Task: estimate the LDA result for IrTeF (space group P3m1) (remark: doubtful: it relaxed to a cell whose proportions differ from the given one's by over 8%).
Answer: hole effective mass (harmonic mean over directions) 0.245 m_0, shear modulus (VRH average) 28.30 GPa, Hill-averaged Young's modulus 76.08 GPa, elastic stiffness coefficient c11 186.0 GPa and elastic stiffness coefficient c12 84.94 GPa

Q: What does LDA give for YSeCl (space group Pmmn) (remark: doubtful)?
A: The hole effective mass (harmonic mean over directions) is 0.659 m_0.

Task: estimate the r2SCAN+rVV10+SOC result for Ga2Te2ClBr (space group Cm).
Answer: hole effective mass (harmonic mean over directions) 0.443 m_0

Task: estimate the r²SCAN result for SrPbHf2O6 (space group Pmma) (Pmma ordered phase, 67% dissimilar pairs).
Answer: hole effective mass (harmonic mean over directions) 0.752 m_0, median optical transition energy 7.622 eV and E − E(Imm2 ordering) 0.577 meV per atom

Task: estimate the SCAN result for digallium pentatelluride (space group I4/m).
Answer: hole effective mass (harmonic mean over directions) 0.469 m_0

Task: estimate the r²SCAN result for Cd2Zn3Se5 (space group I-4m2) (biaxial ε_∥ = +3.6%, (001) plane).
Answer: hole effective mass (harmonic mean over directions) 0.283 m_0, E(ε) − E(0) 11.71 meV per atom and mean biaxial stress (tension positive) 2.016 GPa

Task: estimate the r2SCAN+D3(BJ) result for C10H8BrNO2S (space group P-1) (remark: doubtful).
Answer: hole effective mass (harmonic mean over directions) 2.720 m_0

Q: What does EV93 give for K2BaMnV2O8 (space group P-3m1) (biaxial ε_∥ = -2%, (11-20) plane) (remark: doubtful)?
A: The hole effective mass (harmonic mean over directions) is 7.667 m_0.